First-principles data

According to DFT-HSE06, orthorhombic La3AlO (Cmcm) has a calculated band gap of 0.00 eV.
According to DFT-HSE06, a slab model of the (110) surface of PtAg3Zn4 (about 8 Å thick, with Cu for the outermost Ag) has a calculated band gap of 0.00 eV.
According to HISS, the (010) surface of SrCuInS3 (P21/m) (7.8 Å film) has a calculated band gap of 3.04 eV.
At the DFT-HSE06 level, the (010) surface of YbBr2 (Pnnm) (6.8 Å film) (remark: 4f levels left out) shows a calculated band gap of 5.67 eV.
According to HSE12, monoclinic Cu2HgGeTe3S (Cm) has a calculated band gap of 0.64 eV.
According to DFT-PBEsol, CuAgSb2S4 (Pmn21) has a calculated band gap of 0.85 eV.
According to rev-vdW-DF2, a nanosheet of rhombohedral Zr3NbSe8 (R-3m) (2 layers) has a calculated band gap of 0.00 eV.
According to TASK, trigonal In8P7N (P3m1) has a calculated band gap of 0.65 eV.
According to DFT-HSE06, a monoclinic AuNi3Sn3(010) slab (Cm) (10.0 Å film) has a calculated band gap of 0.00 eV.
At the DFT-HSE06 level, a (100) film of Sc2Zn2Sn (about 10 Å thick (on the ordered crystal's own axes), with Lu for the outermost Sc) shows a calculated band gap of 0.00 eV.
At the HSE03 level, an orthorhombic WCrO4(010) slab (Cmmm) (13.4 Å film) (remark: not the ground state) shows a calculated band gap of 0.00 eV.
At the HISS level, the (010) surface of NbVO5 (P21/m) (3.7 Å film) shows a calculated band gap of 4.63 eV.